Computed values

Task: estimate the PBEsol result for a neutral interstitial Cu atom in Al5PAs2Sb2 (space group R3m, No. 160) (simulation box of 40 atoms) (remark: doubtful: the moment doesn't fit the electron count, so bands are partly filled on this k-mesh).
Answer: total spin magnetic moment of the cell 0.556 Bohr magnetons and largest atomic spin magnetic moment 0.059 Bohr magnetons

Q: What does PBEsol give for a neutral interstitial B atom in Ca-La-Bi compound CaLa2Bi9 (space group P4/mmm, No. 123) (simulation box of 24 atoms)?
A: The DOS near E_F (about ±0.4 eV) is 0.491 states/eV per atom.

Task: estimate the vdW-DF-cx result for a (1 0 0) slab of Au-Ag-In compound Au6AgIn2 (space group P42/mnm, No. 136) (film thickness 8.9 Å).
Answer: WF 4.38 eV

Task: estimate the r2SCAN+SOC result for Sb substituting for Si in LaCu6Si2 (space group P4/mmm) (12.5% Sb).
Answer: DOS near E_F (about ±0.4 eV) 0.353 states/eV per atom

Task: estimate the PET-OMAD-S (machine-learned potential) result for the Ag-Pd-Au-Sn compound AgPdAu2Sn16 (space group P2, No. 3).
Answer: G_VRH 10.61 GPa, E_Hill 30.03 GPa, highest Γ-point phonon frequency of the simulation cell 155.2 1/cm, PdAuSn8–AgAuSn8 mixing energy (P2/c endmembers as reference) 0.546 meV/atom, Poisson's ratio (Hill) 0.416 and v_L (polycrystal) 2.938 km s⁻¹

Task: estimate the LDA result for rock-salt MgSe (space group Fm-3m, No. 225).
Answer: 50th-percentile optical transition energy 5.347 eV

Task: estimate the r²SCAN result for Ga substituting for Si in CaZrSi2O7 (space group C2) (1 in 6).
Answer: substitution energy E_sub 5.79 eV

Task: estimate the r2SCAN+SOC result for the Ga-Sn-Bi compound GaSn2Bi (space group I-42d, No. 122).
Answer: DOS near E_F (about ±0.4 eV) 0.138 states/eV per atom

Task: estimate the r²SCAN result for neutral antisite Ni on the Zr sublattice (next to 5 As, 1 Ni and 4 Pd) in zirconium palladium nickel arsenide (Zr3Pd3NiAs4) (space group Pm, No. 6) (simulation box of 33 atoms).
Answer: average displacement of first-nearest-neighbor atoms away from the defect site -0.017 Å and maximum displacement of a host atom from its unrelaxed position 0.142 Å

Task: estimate the r2SCAN+D3(BJ)-ATM result for a neutral P vacancy (next to 3 Al and 1 In) in InAl5P2Sb4 (space group P1, No. 1) (simulation box of 36 atoms).
Answer: computed largest energy gap near the Fermi level 0.350 eV and computed energy gap between occupied and unoccupied states 0.000 eV

Task: estimate the r2SCAN+rVV10 result for Sn4SeS3Te4 (space group Cm, No. 8).
Answer: volume per atom 28.6 A^3/atom

Task: estimate the LDA result for GeSSe (space group Pmm2, No. 25) (remark: doubtful: it relaxed to a cell whose proportions differ from the given one's by over 8%).
Answer: volume per atom 22.4 A^3/atom

Q: What does SCAN+rVV10 give for the Sc-Pt-Zn compound ScPt2Zn3 (space group P6/mmm, No. 191)?
A: The DOS near E_F (about ±0.4 eV) is 0.452 states/eV per atom.

Q: What does rMS-RPBEl give for Zn incorporated on the Cu sublattice in Au-Cu-Bi compound Au5CuBi (space group P4/mmm, No. 123) (site fraction 1/4)?
A: The DOS near E_F (about ±0.4 eV) is 0.363 states/eV per atom.

Q: What does MS0 give for a neutral Cu-on-Al antisite in CuAlGe (space group F-43m) (24-atom cell)?
A: The DOS near E_F (about ±0.4 eV) is 0.281 states/eV per atom.

Task: estimate the r²SCAN result for SiO2 (space group Fd-3m, No. 227) (remark: doubtful).
Answer: orientationally averaged effective hole mass (harmonic average) 1.542 m₀

Q: What does r²SCAN give for RuCoCu2Al6 (space group P3m1)?
A: The unit-cell edge length a is 4.097 Å and the cell length c is 9.978 Å.

Task: estimate the HSE06 result for P incorporated on the Se sublattice (next to 6 Sn) in Sn2GeSeTe2 (space group P3m1, No. 156) (site fraction 1/6).
Answer: computed largest energy gap near the Fermi level 0.363 eV and computed energy gap between occupied and unoccupied states 0.000 eV

Task: estimate the PBEsol result for a neutral Sc vacancy in ScSnO2 (space group R-3m) (28-atom cell).
Answer: DOS near E_F (about ±0.4 eV) 0.166 states/eV per atom

Q: What does r²SCAN give for Mg incorporated on the Ag sublattice in calcium silver zinc silicide (CaAgZnSi2) (space group I-4m2, No. 119) (site fraction 1/5)?
A: The unit-cell edge length a is 4.198 Å, the cell length c is 10.55 Å, the doped-site bond distance d_avg, averaged over the 4 nearest neighbours is 2.594 Å and the volume change per atom is 1.028 %.

Q: What does r²SCAN give for a (0 1 0) slab of Pd-Ag compound Pd5Ag (space group Cmmm, No. 65) (film thickness 11.7 Å)?
A: The DOS near E_F (about ±0.2 eV) is 1.345 states/eV per atom.

Task: estimate the PBEsol result for the (010) surface of In3SbS6 (space group P21/m) (7.7 Å film).
Answer: EA 4.34 eV

Task: estimate the r2SCAN+rVV10 result for a (1 1 0) slab of Cr-Pd compound CrPd8 (space group I4/mmm, No. 139) (film thickness 11.6 Å) (remark: not the ground state).
Answer: computed band gap 0.00 eV

Q: What does PBEsol give for nickel zirconium fluoride (NiZrF6) (space group R-3, No. 148) (remark: doubtful: two programs disagree under PBEsol)?
A: The computed energy gap between occupied and unoccupied states is 1.274 eV.

Q: What does HSE06 give for the (11-20) surface of InGaAl3Sb5 (space group R3m) (4.4 Å film)?
A: The surface energy γ is 0.44 J m⁻².

Q: What does vdW-DF3-opt1 give for a (11-20) slab of Sr-Au compound SrAu3 (space group R-3m, No. 166) (film thickness 9.3 Å) (remark: doubtful: it includes the strain energy of another functional's geometry)?
A: The surface energy γ is 0.89 J m⁻².

Q: What does HISS+SOC give for InGa4NAs4 (space group Cm, No. 8)?
A: The computed smallest direct gap is 0.491 eV and the orientationally averaged effective hole mass (harmonic average) is 0.126 m₀.

Q: What does HSE06 give for S incorporated on the O sublattice (site 5 of 5) in NaTePO5 (space group P-1, No. 2) (site fraction 1/20)?
A: The unit-cell edge length a is 5.889 Å, the unit-cell parameter b is 6.744 Å, the cell length c is 6.983 Å, the mean dopant–nearest-neighbour distance is 2.025 Å and the volume change per atom is 5.281 %.

Task: estimate the WC result for bismuth indium sulfide (BiInS3) (space group Pnma, No. 62) (remark: doubtful: it includes the strain energy of another functional's geometry).
Answer: formation energy -0.48 eV/atom

Q: What does r²SCAN give for vanadium incorporated on the Si sublattice in β-MoSi2 (space group P6222, No. 180) (site fraction 1/18) (remark: doubtful: the moment doesn't fit the electron count, so bands are partly filled on this k-mesh)?
A: The total spin magnetic moment of the cell is 1.148 Bohr magnetons and the largest atomic spin magnetic moment is 1.337 Bohr magnetons.

Task: estimate the PBEsol result for the Hf3SiC(1 1 0) surface (space group Cmcm, No. 63) (film thickness 13.0 Å).
Answer: DOS near E_F (about ±0.2 eV) 0.614 states/eV per atom

Q: What does HSE06 give for a (010) film of Sr2Ag2Ge (about 12 Å thick (on the ordered crystal's own axes), with Zn for the outermost Ag)?
A: The WF is 2.85 eV.